{"compound": "HfTa2O6", "space_group": "P42/mnm", "system": "(100) surface", "method": "r²SCAN", "surface energy [J/m2]": 0.93}
{"compound": "Rb2MnZr3O2F12(001)", "space_group": "Imm2", "method": "r²SCAN+U+rVV10", "surface energy [J/m2]": 0.45}
{"compound": "Li2In3Ge3", "space_group": "P-3m1", "system": "(0001) surface", "method": "GGA-PBEsol", "surface energy [J/m2]": 0.53}
{"compound": "K2NaAgAl4S8(011)", "space_group": "P2_1/c", "method": "r²SCAN+rVV10", "remark": "may be polar", "surface energy [J/m2]": 0.69}
{"compound": "La2NiN2(211)", "space_group": "I4/mmm", "system": "spin polarization neglected", "method": "r²SCAN", "surface energy [J/m2]": 1.08}
{"compound": "CoGaO3(10-1)", "space_group": "C2/m", "system": "spin polarization neglected", "method": "r²SCAN", "surface energy [J/m2]": 1.80}
{"compound": "Sc2TcCo(210)", "space_group": "Fm-3m", "method": "r²SCAN+rVV10", "surface energy [J/m2]": 1.86}
{"compound": "PbIn8O8(100)", "space_group": "Fm-3m", "method": "r²SCAN", "surface energy [J/m2]": 0.38}
{"compound": "ordered Cd0.5Zn0.5As2(011)", "space_group": "Pc", "method": "r²SCAN+rVV10", "surface energy [J/m2]": 0.63}
{"compound": "ScZr4Os5", "space_group": "R-3m", "system": "(11-20) surface", "method": "r²SCAN", "surface energy [J/m2]": 2.67}
{"compound": "Au3AsS3", "space_group": "P-43m", "system": "(100) surface", "method": "r²SCAN+rVV10", "remark": "may be polar", "surface energy [J/m2]": 0.50}
{"compound": "LiDy2Rh(100)", "space_group": "Fm-3m", "method": "GGA-PBEsol", "surface energy [J/m2]": 0.92}